{"formula": "indium gallium oxide (amorphous, 3 In per 1 Ga)", "case": "Ga atom (neighbours O at 1.82, 1.82 and 1.84 Å; H at 1.61 Å; nearest metal Ga at 2.85 Å; 1.61 Å from the defect) at an O vacancy holding one H (charge +1; as H on metal; the missing O was bonded to 1 In and 2 Ga; nearest metals Ga at 1.8 Å, Ga at 2.2 Å, In at 2.3 Å, In at 3.2 Å and Ga at 3.2 Å)", "xc": "HSE06 on r²SCAN geometries", "remark": "such values missed their lab check; a learned potential made the glass", "⁷¹Ga NMR quadrupolar coupling parameter C_Q [MHz]": 12.3, "quadrupole asymmetry parameter η": 0.49}
{"formula": "Ta2AlC", "sg": "P63/mmc", "case": "Co on Ta's site", "xc": "optB86b-vdW on r²SCAN geometries", "remark": "not checked against measurements", "defect formation energy of dissolved Co, chemical potentials fixed by bulk Co and bulk Ta [eV]": 2.14}
{"formula": "the aqueous cleavage of the Al-O bond of AlF2(H2O)-OAl(OH)2(H2O) (a cluster model of Al2O3) by H2O2 (keeping its O-O bond)", "case": "3 further explicit waters, etchant at 1 mol/L, a path on which the metal first binds the new group", "xc": "ωB97M-V/SMD//B3LYP-D4", "remark": "this method missed its lab check; the metal has fewer neighbors than in many solids, so may react far more easily than its film; the metal may hold too few waters; ωB97M-V's barriers on metals are below measured ones; forms with a further bridge, which can be much lower, were left out", "maximum Gibbs energy rise from the reactants or any minimum to a later transition state at 25 °C [kJ/mol]": 53.3, "log10 of the per-bond transition state theory rate in s⁻¹ at 25 °C in 1 M etchant": 3.5}
{"formula": "α-phase Al₂O₃(0001) surface after hydroxylation, with an areal density of bridging OH of 15.3 nm⁻²", "case": "reaction O-H* + O-AlMe(OiPr)* → (O)2Al(OiPr)* + CH4 (later ligand exchange; following O-H* + AlMe2(OiPr) → O-AlMe(OiPr)* + CH4; the grafted Al is bonded to one O and one OH of the surface), A = 1.37 nm² per surface cell", "xc": "ωB97M-V//r²SCAN+rVV10", "remark": "r2SCAN+rVV10 missed its lab check on barriers", "E_act [eV]": 1.15, "reverse reaction barrier relative to the adsorbed product state [eV]": 1.87}
{"formula": "c-HfO₂ (100) slab in vacuum (Fm-3m, 5 cation layers)", "case": "adsorbate-free, no symmetry breaking allowed", "xc": "one-shot HSE06 on r²SCAN+rVV10 orbitals and geometries", "remark": "not checked against measurements", "energy of the parent bulk crystal relative to the bulk monoclinic (P21/c) phase [meV per cation]": 238.1}
{"formula": "SiH₂* → SiH* + H* on Ir(211)", "xc": "rev-vdW-DF2", "remark": "this method missed its lab check; the saddle is mainly another motion than the bond's breaking", "activation energy (Ea) relative to the adsorbed reactant state [eV]": 0.06}
{"formula": "interstitial hydrogen in amorphous indium gallium zinc oxide (In:Ga:Zn = 1:2:1)", "case": "averaged over sites", "xc": "HSE06 (relaxed in HSE06)", "remark": "a learned potential made the glass; probably too shallow; leaves out levels buried in the valence band, so may be too shallow", "Kohn-Sham eigenvalue of the occupied H state minus E_CBM (q = -1) [eV]": -2.35}
{"formula": "polar orthorhombic (Pca21) Hf0.5Zr0.5O2 with Gd on 3.12% of the cation sites, Ga on 3.12% of the cation sites and compensating vacancies on 1.56% of the O sites", "case": "stress-free, one quasi-random Hf15Zr15GdGaO63 cell", "xc": "r²SCAN+rVV10", "volume per cation site [Å^3]": 33.64, "mean polar shift of the anions from ideal fluorite positions [Å]": 0.262}
{"formula": "GaAs (gallium arsenide)", "case": "lead replacing gallium, in the q = +1 charge state", "xc": "HSE", "remark": "from a small supercell, whose images affect the defect strongly", "distance between Pb and its 4 nearest As neighbours [Å]": 2.65, "spring constant along the Pb–As axis for each of the 4 nearest As atoms [eV/Å²]": 6.9}
{"formula": "gas-phase reaction AlMe3 + NH3 → AlMe2(NH2) + CH4", "xc": "transition-state theory on PBE0-D3(BJ)", "remark": "not checked against measurements; the barrier from the reactants' complex may be much higher", "log10 of the pseudo-first-order rate constant in s⁻¹ at 100 Pa of co-reactant and 200 °C": 1.6, "log10 of the pseudo-first-order rate constant in s⁻¹ at 100 Pa of co-reactant and 300 °C": 1.8, "log10 of the pseudo-first-order rate constant in s⁻¹ at 100 Pa of co-reactant and 400 °C": 2.0}
{"formula": "two-atom system of uncharged Fe and W in free space", "case": "lowest electronic state found, relative to the separated-atom limit", "xc": "scalar-relativistic r²SCAN", "remark": "not checked against measurements", "potential energy of interaction with the atoms 0.7 Å apart [eV]": 685.0, "potential energy of interaction with the atoms 0.8 Å apart [eV]": 377.9, "potential energy of interaction with the atoms 0.9 Å apart [eV]": 214.4}
{"formula": "oxygen-vacancy–hydrogen complex near the interface of an amorphous Al₂O₃ film on amorphous InGaZnO₄", "case": "at a depth of 1.5 Å in amorphous InGaZnO₄ from interface 1", "xc": "r²SCAN", "remark": "one site in one model; a nearby site is lower; a lower state of another sort isn't counted; a lower structure may be missing; the passivant doesn't stay bonded at the defect; not checked against measurements", "binding energy with respect to atomic H (positive = exothermic binding) at EF = EV of amorphous InGaZnO₄ [eV]": 4.66, "energy required to remove the H atom to a free atom, with the Fermi level at midgap of amorphous InGaZnO₄ [eV]": 3.90, "H binding energy with EF at the conduction band edge of a-InGaZnO₄ (free-atom reference, positive = bound) [eV]": 3.15}
{"formula": "dmbd adsorbed on Ru(10-15)", "case": "dmbd: 2,3-dimethylbutadiene", "xc": "detailed balance with unit sticking on r²SCAN+rVV10//rev-vdW-DF2", "remark": "the same calculation in rev-vdW-DF2 missed its lab check on binding energies", "log10 of the desorption rate constant in s⁻¹ at 200 °C": -20.0, "log10 of the desorption rate constant in s⁻¹ at 300 °C": -13.4, "log10 of the desorption rate constant in s⁻¹ at 400 °C": -8.8}
{"formula": "NH₂/NH-terminated β-Si₃N₄(0001) (6.0 NH₂ nm⁻², 6.0 NH nm⁻²)", "case": "band of the antisymmetric Mo-C stretch of C bonded to Mo and O (mixed with the skeletal bend at C bonded to Mo and O; 2 modes per cell) at the reacting site after the step Mo(CO)6 → Mo(CO)5* + CO, in-plane cell area of 1.5 nm²", "xc": "GGA-PBEsol", "remark": "the product may have lower forms", "average bond length for the stretching mode [Å]": 2.024}
{"formula": "clean Si(100)-p(2×2) surface with asymmetric dimers", "case": "Pt atom (bonded to 4 C, and to Si of the surface) of intact adsorbed Pt(MeCp)Me3, θ = 0.85 nm⁻²", "xc": "PBEsol ΔSCF on r²SCAN+rVV10 geometries", "remark": "not checked against measurements; partly dissociated, with a bond stretched by over 18%; at best metastable, as a reacted form is lower; less sure, as electrons probably drifted into a level that the hole pulls down; less sure for a transition metal in a compound", "core-level Pt 4f7/2 binding-energy shift (relative to Pt bonded to 8 C in gaseous Pt(MeCp)Me3) [eV]": -0.55}
{"formula": "anatase polymorph of TiO₂ with substitution of 1 Ti by Lu and 1 O by F in every 8 formula units", "case": "most stable of the configurations tested, unstressed", "xc": "r²SCAN+rVV10", "remark": "this method missed its lab check; these methods wrongly put other TiO2 phases below rutile", "ΔE vs. rutile [meV per formula unit]": -3.2}